* α-cristobalite SiO2(101) with 4.9 single silanols per nm², C atom (bonded to 2 H, C and Al; C-C 1.54 Å, C-Al 2.00 Å; one of 2 alike) of intact adsorbed Al(iBu)3, coverage 0.61 per nm²: r2SCAN ΔSCF on r2SCAN+rVV10 geometries (remark: its lab check passed, but had no case like this) C 1s binding energy (referenced to the vacuum level of the adsorbate-free surface, calibrated to one measured line) 288.32 eV